Relaxed structures from a DFT study of interstitial Ag at the Cd core of the Frank partial of interstitial type in CdTe (F-43m)

They can include metastable forms and reference structures, such as a clean host or a free molecule. Learned potentials proposed many of the starting structures, and made any amorphous part.

Carriers that the clean core traps (312 Cd and 312 Te atoms, charge +1, net moment 1 μB), relaxed in r2SCAN:
624
Lattice="24.1519 -24.6526 0.0031 23.9229 24.6526 -0.1369 0 0 18.5481" pbc="T T T"
Cd 41.715 2.249 -0.09
Te 33.562 3.379 -0.084
Cd 28.014 4.242 -0.053
Cd 35.893 5.163 -0.107
Te 19.86 7.139 -0.057
Te 28.038 7.095 -0.085
Cd 22.583 8.012 -0.071
Te 22.672 10.863 -0.089
Cd 25.365 11.794 -0.105
Cd 17.41 12.189 -0.069
Te 17.385 15.022 -0.092
Te 27.923 -15.617 -0.034
Cd 30.613 -14.767 -0.026
Te 14.683 -12.515 -0.001
Te 30.624 -11.949 -0.029
Cd 33.392 -11.358 -0.026
Cd 25.299 -10.853 -0.035
Te 33.352 -8.501 -0.028
Te 17.359 -8.412 -0.014
Cd 12.052 -8.168 0.014
Te 25.336 -8.011 -0.034
Cd 36.134 -7.997 -0.017
Cd 19.934 -7.165 -0.028
Cd 28.037 -7.112 -0.032
Te 12.223 -5.341 0.044
Cd 6.764 -5.107 0.006
Te 36.088 -5.109 0.014
Te 19.964 -4.304 -0.025
Te 28.1 -4.258 -0.03
Cd 30.839 -3.451 -0.019
Cd 22.636 -3.307 -0.03
Te 6.714 -2.287 -0.009
Te 30.834 -0.551 -0.009
Te 22.615 -0.449 -0.033
Cd 17.052 0.311 -0.03
Cd 25.331 0.463 -0.023
Cd 33.473 0.48 0.004
Te 17.012 3.327 0.021
Te 25.3 3.315 -0.048
Cd 19.738 4.255 -0.031
Te 11.853 8.56 0.022
Cd 14.692 8.774 -0.027
Te 14.632 11.646 -0.044
Cd 11.82 5.801 0.291
Cd 37.83 1.999 0.879
Te 8.079 1.554 2.002
Te 43.117 -2.356 2.125
Cd 40.496 -1.418 2.084
Cd 13.665 -1.035 2.09
Cd 45.544 2.402 2.142
Cd 39.931 5.759 2.126
Te 40.241 -5.814 2.219
Cd 42.998 -5.166 2.184
Te 16.006 -4.683 2.233
Cd 8.058 -1.244 2.221
Te 35.04 -0.826 2.232
Te 40.306 1.372 2.168
Cd 5.376 2.39 2.17
Te 12.857 4.115 2.232
Cd 32.12 4.307 2.232
Te 37.388 4.451 2.173
Te 23.955 7.08 2.249
Te 32.094 7.199 2.209
Cd 26.657 8.022 2.234
Cd 34.538 8.715 2.179
Te 26.725 10.87 2.214
Te 34.678 11.552 2.186
Cd 21.371 11.859 2.234
Cd 29.39 11.896 2.198
Te 21.411 14.696 2.214
Te 29.454 14.748 2.185
Cd 24.103 15.598 2.199
Cd 16.089 16.018 2.234
Cd 32.042 15.956 2.177
Te 24.109 18.431 2.178
Cd 26.763 19.411 2.176
Cd 24.14 23.221 2.155
Te 24.238 -23.262 2.269
Te 21.398 -19.442 2.284
Cd 24.023 -18.419 2.281
Te 16.004 -16.081 2.294
Te 31.92 -15.753 2.28
Te 23.963 -15.594 2.283
Cd 18.605 -14.912 2.29
Cd 26.621 -14.628 2.279
Te 34.684 -12.354 2.315
Te 18.653 -12.079 2.295
Te 26.636 -11.798 2.285
Cd 13.288 -11.749 2.326
Cd 21.263 -10.93 2.286
Cd 29.336 -10.923 2.286
Te 37.431 -9.061 2.298
Te 21.31 -8.083 2.287
Te 29.374 -8.084 2.286
Cd 15.944 -7.54 2.274
Cd 32.125 -7.351 2.286
Cd 23.977 -7.082 2.287
Te 8.223 -5.866 2.299
Te 32.173 -4.471 2.294
Te 24.028 -4.231 2.283
Cd 34.956 -3.815 2.322
Cd 18.559 -3.397 2.296
Cd 26.731 -3.315 2.291
Te 2.851 -2.406 2.313
Te 18.505 -0.511 2.295
Te 26.754 -0.459 2.29
Cd 29.469 0.448 2.323
Cd 21.206 0.473 2.284
Te 21.159 3.335 2.286
Te 29.436 3.308 2.26
Cd 23.894 4.228 2.276
Cd 15.644 4.592 2.264
Te 5.047 5.202 2.261
Cd 7.694 6.091 2.27
Te 15.834 7.512 2.28
Cd 18.587 8.219 2.263
Te 18.639 11.079 2.251
Cd 13.34 12.724 2.281
Te 13.426 -8.912 2.354
Cd 10.798 -4.605 2.358
Cd 10.533 9.473 2.374
Te 10.872 -1.766 2.455
Cd 37.034 0.048 4.244
Te 39.017 -2.049 4.386
Te 44.274 1.39 4.432
Cd 11.776 5.476 4.441
Cd 25.526 -22.241 4.549
Cd 38.911 -4.846 4.538
Cd 44.39 -1.419 4.454
Te 4.018 1.438 4.478
Cd 41.632 2.312 4.499
Cd 8.975 2.359 4.531
Cd 35.881 5.04 4.536
Te 41.381 5.095 4.451
Te 35.974 7.895 4.456
Cd 30.708 8.116 4.531
Cd 38.498 9.273 4.48
Te 30.759 10.986 4.517
Cd 25.371 11.799 4.534
Cd 33.285 12.34 4.508
Te 25.428 14.642 4.516
Cd 28.091 15.64 4.506
Cd 20.117 15.694 4.53
Te 20.13 18.515 4.504
Te 28.109 18.48 4.487
Cd 22.813 19.411 4.495
Te 22.862 22.241 4.465
Te 25.303 -19.417 4.593
Cd 20.083 -18.519 4.604
Cd 27.94 -18.442 4.585
Te 20.006 -15.71 4.61
Te 27.92 -15.621 4.591
Cd 30.605 -14.765 4.578
Cd 22.637 -14.652 4.604
Te 14.699 -12.541 4.626
Te 30.624 -11.944 4.601
Te 22.634 -11.82 4.608
Cd 33.384 -11.314 4.628
Cd 17.252 -11.236 4.602
Cd 25.303 -10.846 4.605
Te 9.5 -9.476 4.645
Te 33.353 -8.469 4.611
Te 17.342 -8.389 4.59
Te 25.344 -8.004 4.605
Cd 36.135 -7.956 4.612
Cd 19.932 -7.177 4.606
Cd 28.046 -7.102 4.606
Cd 6.801 -5.08 4.599
Te 36.082 -5.069 4.639
Te 19.976 -4.315 4.594
Te 28.114 -4.249 4.607
Cd 14.689 -3.938 4.625
Cd 30.854 -3.429 4.613
Cd 22.646 -3.305 4.599
Te 6.837 -2.249 4.566
Cd 4.153 -1.382 4.607
Te 30.925 -0.534 4.607
Te 22.635 -0.449 4.592
Cd 17.099 0.41 4.619
Cd 25.353 0.462 4.611
Te 25.314 3.314 4.59
Te 33.546 3.349 4.556
Te 16.965 3.367 4.583
Cd 28.03 4.239 4.583
Cd 19.719 4.257 4.595
Te 8.97 5.165 4.595
Te 19.859 7.141 4.585
Te 28.039 7.092 4.551
Cd 22.584 8.012 4.57
Te 11.836 8.321 4.628
Cd 14.643 8.741 4.585
Te 22.678 10.865 4.552
Te 14.595 11.609 4.604
Cd 17.376 12.157 4.568
Te 17.37 14.992 4.554
Cd 12.027 -8.117 4.671
Te 12.136 -5.284 4.746
Te 14.584 -1.08 4.677
Cd 33.633 0.434 4.667
Te 11.718 1.761 4.933
Cd 11.552 -1.099 5.081
Cd 37.725 1.984 5.952
Cd 40.5 -1.387 6.685
Cd 45.546 2.377 6.741
Te 40.236 -5.813 6.847
Cd 42.99 -5.157 6.823
Te 43.114 -2.351 6.773
Te 7.681 1.394 6.797
Te 40.4 1.405 6.826
Cd 39.988 5.794 6.788
Te 32.104 7.185 6.842
Cd 34.567 8.671 6.778
Te 34.691 11.515 6.808
Cd 29.39 11.893 6.837
Te 21.409 14.7 6.849
Te 29.449 14.744 6.827
Cd 24.103 15.602 6.831
Cd 32.028 15.968 6.828
Te 24.118 18.436 6.81
Cd 26.776 19.419 6.801
Cd 24.141 23.241 6.771
Te 24.272 -23.239 6.878
Te 21.391 -19.46 6.917
Te 29.207 -19.398 6.916
Cd 24.013 -18.431 6.906
Te 16.012 -16.048 6.943
Te 31.905 -15.705 6.911
Te 23.965 -15.605 6.918
Cd 18.609 -14.88 6.925
Cd 26.625 -14.648 6.916
Te 34.688 -12.388 6.926
Te 18.647 -12.049 6.927
Cd 13.293 -11.775 6.94
Te 26.627 -11.816 6.922
Cd 29.326 -10.951 6.922
Cd 21.265 -10.919 6.927
Te 37.415 -9.037 6.936
Te 21.31 -8.072 6.927
Te 29.35 -8.112 6.925
Cd 15.972 -7.606 6.937
Cd 32.094 -7.377 6.932
Cd 23.981 -7.073 6.923
Te 16.091 -4.755 6.925
Te 32.118 -4.51 6.938
Te 24.029 -4.222 6.922
Cd 18.604 -3.383 6.912
Cd 26.736 -3.308 6.926
Te 2.859 -2.394 6.905
Te 18.545 -0.504 6.913
Te 26.783 -0.453 6.923
Cd 29.521 0.434 6.937
Cd 21.231 0.479 6.906
Cd 5.079 2.445 6.875
Te 21.153 3.341 6.911
Te 29.442 3.298 6.897
Cd 23.889 4.23 6.902
Cd 32.128 4.291 6.889
Te 37.402 4.591 6.863
Cd 7.714 6.155 6.902
Te 23.961 7.08 6.886
Te 15.812 7.499 6.917
Cd 26.663 8.02 6.872
Cd 18.583 8.22 6.902
Cd 10.537 9.419 6.917
Te 26.726 10.867 6.852
Te 18.631 11.078 6.891
Cd 21.366 11.861 6.867
Cd 13.331 12.747 6.922
Cd 16.076 16.02 6.867
Te 13.439 -8.941 6.963
Te 8.165 -5.856 6.951
Cd 34.904 -3.901 6.992
Cd 8.081 -1.419 6.951
Te 34.798 -0.95 6.997
Cd 15.905 4.545 6.973
Cd 10.695 -4.529 7.082
Te 12.978 4.727 7.096
Te 10.755 -1.759 7.598
Te 12.021 2.142 7.64
Cd 37.055 0.008 8.471
Te 14.537 -0.915 8.816
Cd 9.222 2.522 8.8
Te 39.003 -2.054 8.982
Cd 44.391 -1.421 9.104
Te 44.32 1.389 9.076
Te 41.403 5.078 9.108
Te 35.953 7.938 9.118
Cd 38.485 9.295 9.122
Cd 33.307 12.308 9.137
Cd 28.077 15.629 9.143
Te 20.134 18.537 9.143
Te 28.076 18.466 9.13
Cd 22.823 19.422 9.125
Te 22.872 22.251 9.092
Cd 25.451 -22.228 9.234
Te 25.288 -19.404 9.232
Cd 20.092 -18.514 9.24
Cd 27.925 -18.432 9.235
Te 20.006 -15.705 9.241
Te 27.926 -15.613 9.241
Cd 30.615 -14.76 9.248
Cd 22.639 -14.656 9.237
Te 30.629 -11.941 9.245
Te 22.636 -11.824 9.242
Cd 33.397 -11.342 9.247
Cd 25.304 -10.848 9.24
Te 33.355 -8.485 9.245
Te 25.342 -8.007 9.241
Cd 19.934 -7.164 9.245
Cd 28.043 -7.106 9.244
Cd 38.894 -4.848 9.152
Te 19.965 -4.302 9.247
Te 28.108 -4.253 9.245
Cd 14.665 -3.76 9.154
Cd 22.638 -3.306 9.24
Te 22.622 -0.448 9.232
Cd 17.052 0.31 9.242
Cd 25.341 0.461 9.228
Te 3.932 1.428 9.221
Cd 41.677 2.284 9.177
Te 25.305 3.313 9.219
Te 33.552 3.324 9.201
Cd 28.023 4.234 9.21
Cd 19.739 4.255 9.241
Cd 35.837 5.096 9.2
Te 9.054 5.263 9.21
Te 19.861 7.139 9.218
Te 28.046 7.089 9.186
Cd 22.584 8.011 9.202
Cd 30.719 8.115 9.162
Cd 14.693 8.779 9.247
Te 22.673 10.863 9.185
Te 30.765 10.983 9.152
Te 14.632 11.651 9.231
Cd 25.365 11.794 9.169
Cd 17.409 12.201 9.212
Te 25.416 14.636 9.152
Te 17.378 15.035 9.196
Cd 20.129 15.716 9.166
Te 14.682 -12.522 9.274
Cd 17.25 -11.257 9.256
Te 9.512 -9.503 9.27
Te 17.358 -8.412 9.259
Cd 12.055 -8.173 9.292
Cd 36.127 -7.932 9.263
Te 12.225 -5.346 9.319
Cd 6.764 -5.105 9.282
Te 36.066 -5.044 9.331
Cd 30.843 -3.417 9.257
Te 6.712 -2.286 9.267
Cd 4.052 -1.392 9.254
Te 30.885 -0.53 9.29
Te 17.013 3.326 9.295
Te 11.854 8.563 9.297
Cd 33.617 0.358 9.353
Cd 11.821 5.805 9.565
Cd 37.708 1.972 10.152
Cd 40.444 -1.325 11.269
Te 8.079 1.555 11.275
Te 43.053 -2.33 11.407
Cd 13.667 -1.037 11.362
Te 40.262 1.435 11.429
Cd 5.377 2.393 11.442
Cd 45.522 2.394 11.407
Cd 39.925 5.763 11.398
Cd 32.042 15.956 11.449
Te 24.106 18.435 11.449
Cd 26.76 19.413 11.448
Cd 24.126 23.223 11.423
Te 24.223 -23.259 11.542
Cd 15.943 -7.545 11.549
Te 40.211 -5.763 11.5
Cd 42.974 -5.144 11.454
Te 16.006 -4.687 11.507
Cd 8.061 -1.243 11.493
Cd 21.206 0.471 11.547
Te 29.426 3.303 11.533
Te 12.858 4.118 11.507
Cd 23.896 4.225 11.541
Cd 32.115 4.298 11.491
Te 37.391 4.447 11.454
Cd 15.646 4.592 11.537
Te 5.05 5.206 11.534
Cd 7.696 6.096 11.544
Te 23.958 7.077 11.52
Te 32.1 7.19 11.483
Cd 26.66 8.018 11.5
Cd 18.589 8.221 11.537
Cd 34.569 8.674 11.463
Te 26.726 10.866 11.485
Te 18.641 11.081 11.525
Te 34.691 11.517 11.465
Cd 21.372 11.863 11.506
Cd 29.391 11.894 11.468
Te 21.411 14.7 11.482
Te 29.455 14.746 11.458
Cd 24.102 15.602 11.471
Cd 16.081 16.064 11.513
Te 21.396 -19.445 11.56
Cd 24.021 -18.418 11.556
Te 15.997 -16.076 11.57
Te 31.923 -15.747 11.553
Te 23.966 -15.593 11.559
Cd 18.599 -14.911 11.562
Cd 26.623 -14.624 11.554
Te 34.687 -12.345 11.588
Te 18.649 -12.078 11.569
Cd 13.292 -11.762 11.605
Te 26.643 -11.794 11.559
Cd 21.26 -10.931 11.559
Cd 29.343 -10.913 11.56
Te 37.429 -9.045 11.561
Te 13.429 -8.923 11.63
Te 21.306 -8.084 11.561
Te 29.387 -8.073 11.561
Cd 32.139 -7.323 11.557
Cd 23.974 -7.086 11.559
Te 8.224 -5.867 11.571
Cd 10.8 -4.606 11.631
Te 32.191 -4.442 11.566
Te 24.021 -4.235 11.556
Cd 34.95 -3.646 11.636
Cd 18.559 -3.399 11.568
Cd 26.723 -3.321 11.558
Te 2.838 -2.404 11.585
Te 18.505 -0.513 11.566
Te 26.727 -0.466 11.557
Cd 29.436 0.441 11.565
Te 21.16 3.333 11.557
Te 15.836 7.513 11.552
Cd 10.536 9.481 11.648
Cd 13.342 12.739 11.55
Te 10.873 -1.767 11.727
Te 35.125 -0.701 11.716
Te 39.063 -1.976 13.692
Cd 44.369 -1.41 13.715
Te 4.016 1.439 13.747
Te 44.262 1.398 13.716
Cd 41.623 2.34 13.7
Te 41.371 5.115 13.733
Cd 11.778 5.479 13.715
Te 22.843 22.247 13.734
Cd 25.524 -22.239 13.814
Cd 38.892 -4.792 13.832
Te 6.836 -2.248 13.836
Cd 33.452 0.392 13.757
Cd 8.977 2.361 13.803
Te 33.498 3.321 13.835
Cd 28.019 4.241 13.847
Cd 35.859 4.954 13.78
Te 28.036 7.093 13.823
Te 35.981 7.831 13.756
Cd 22.586 8.01 13.84
Cd 30.706 8.116 13.795
Cd 38.49 9.248 13.764
Te 22.68 10.862 13.822
Te 30.758 10.986 13.788
Cd 25.372 11.797 13.804
Cd 17.376 12.167 13.838
Cd 33.287 12.335 13.77
Te 25.428 14.64 13.785
Te 17.369 15.005 13.818
Cd 28.091 15.64 13.776
Cd 20.118 15.697 13.797
Te 20.126 18.519 13.76
Te 28.109 18.48 13.756
Cd 22.81 19.416 13.765
Te 25.305 -19.415 13.866
Cd 20.081 -18.517 13.876
Cd 27.942 -18.44 13.858
Te 20.001 -15.708 13.883
Te 27.923 -15.619 13.865
Cd 30.608 -14.76 13.852
Cd 22.634 -14.654 13.877
Te 14.698 -12.562 13.907
Te 30.629 -11.939 13.875
Te 22.63 -11.823 13.881
Cd 33.388 -11.307 13.901
Cd 17.246 -11.246 13.879
Cd 25.3 -10.853 13.877
Te 9.5 -9.481 13.915
Te 33.359 -8.46 13.882
Te 17.338 -8.398 13.866
Cd 12.027 -8.12 13.943
Te 25.336 -8.012 13.878
Cd 36.141 -7.95 13.876
Cd 19.927 -7.183 13.88
Cd 28.038 -7.116 13.877
Cd 6.8 -5.079 13.869
Te 36.079 -5.056 13.889
Te 19.969 -4.321 13.869
Te 28.091 -4.264 13.881
Cd 14.69 -3.94 13.898
Cd 30.828 -3.456 13.871
Cd 22.638 -3.311 13.872
Cd 4.153 -1.38 13.872
Te 30.798 -0.561 13.903
Te 22.618 -0.454 13.864
Cd 17.101 0.409 13.892
Cd 25.329 0.462 13.875
Te 25.305 3.313 13.863
Te 16.966 3.366 13.856
Cd 19.72 4.254 13.867
Te 8.972 5.167 13.868
Te 19.861 7.138 13.856
Te 11.838 8.324 13.901
Cd 14.645 8.742 13.856
Te 14.597 11.61 13.87
Te 12.136 -5.286 14.019
Te 14.586 -1.082 13.95
Cd 36.924 -0.204 14.245
Te 11.72 1.761 14.204
Cd 11.553 -1.098 14.353
Cd 40.545 -1.419 16.024
Cd 45.56 2.383 16.009
Cd 34.558 8.675 16.038
Cd 24.147 23.24 16.029
Te 24.28 -23.24 16.148
Te 40.242 -5.801 16.113
Cd 43.007 -5.183 16.096
Te 43.148 -2.374 16.06
Te 7.682 1.394 16.067
Te 40.482 1.374 16.077
Cd 5.079 2.444 16.145
Te 37.377 4.497 16.118
Cd 39.961 5.742 16.081
Te 32.092 7.195 16.116
Cd 26.66 8.02 16.143
Te 26.724 10.868 16.125
Te 34.686 11.517 16.077
Cd 21.368 11.857 16.137
Cd 29.388 11.894 16.107
Te 21.412 14.697 16.115
Te 29.447 14.745 16.098
Cd 24.105 15.599 16.101
Cd 16.081 16.026 16.135
Cd 32.025 15.971 16.093
Te 24.12 18.433 16.074
Cd 26.778 19.417 16.071
Te 21.391 -19.458 16.188
Te 29.207 -19.399 16.189
Cd 24.014 -18.431 16.179
Te 15.999 -16.091 16.227
Te 31.906 -15.705 16.185
Te 23.963 -15.606 16.191
Cd 18.591 -14.901 16.198
Cd 26.625 -14.65 16.19
Te 34.689 -12.388 16.198
Te 18.64 -12.067 16.202
Cd 13.291 -11.776 16.213
Te 26.625 -11.819 16.195
Cd 29.325 -10.956 16.197
Cd 21.256 -10.931 16.201
Te 37.424 -9.048 16.193
Te 13.438 -8.942 16.237
Te 21.303 -8.082 16.201
Te 29.348 -8.116 16.199
Cd 15.971 -7.608 16.212
Cd 32.094 -7.393 16.208
Cd 23.972 -7.082 16.196
Te 8.164 -5.853 16.221
Te 16.089 -4.756 16.2
Te 32.109 -4.522 16.204
Te 24.016 -4.231 16.197
Cd 34.898 -3.955 16.245
Cd 18.602 -3.385 16.187
Cd 26.721 -3.318 16.2
Te 2.864 -2.396 16.171
Cd 8.081 -1.419 16.222
Te 18.543 -0.506 16.19
Te 26.728 -0.462 16.202
Cd 21.229 0.478 16.184
Cd 29.437 0.454 16.223
Te 21.151 3.339 16.186
Te 29.421 3.31 16.176
Cd 23.886 4.229 16.178
Cd 32.104 4.307 16.153
Cd 15.906 4.544 16.246
Cd 7.715 6.154 16.175
Te 23.959 7.079 16.16
Te 15.812 7.498 16.189
Cd 18.583 8.217 16.173
Cd 10.537 9.418 16.19
Te 18.633 11.076 16.156
Cd 13.335 12.736 16.191
Te 34.777 -0.982 16.257
Cd 10.694 -4.527 16.353
Cd 37.703 1.733 16.409
Te 12.979 4.727 16.369
Te 10.755 -1.757 16.869
Te 12.02 2.142 16.912
Te 14.537 -0.913 18.091
Cd 9.22 2.52 18.074
Te 39.032 -2.087 18.314
Cd 36.813 -0.32 18.284
Cd 38.912 -4.892 18.445
Cd 14.663 -3.758 18.428
Cd 44.438 -1.425 18.375
Te 44.358 1.381 18.355
Te 41.402 5.041 18.389
Te 35.942 7.985 18.395
Cd 30.708 8.122 18.437
Cd 38.491 9.307 18.4
Te 30.76 10.988 18.426
Cd 33.297 12.322 18.398
Te 25.415 14.636 18.425
Cd 28.077 15.628 18.416
Cd 20.137 15.699 18.438
Te 20.15 18.519 18.415
Te 28.075 18.466 18.403
Cd 22.835 19.412 18.397
Te 22.909 22.24 18.363
Cd 25.458 -22.23 18.506
Te 25.287 -19.408 18.505
Cd 20.086 -18.524 18.51
Cd 27.925 -18.436 18.509
Te 20 -15.716 18.513
Cd 22.634 -14.663 18.51
Te 22.631 -11.83 18.515
Cd 17.254 -11.256 18.53
Te 9.507 -9.491 18.539
Cd 4.053 -1.395 18.523
Te 3.937 1.425 18.493
Te 9.053 5.26 18.484
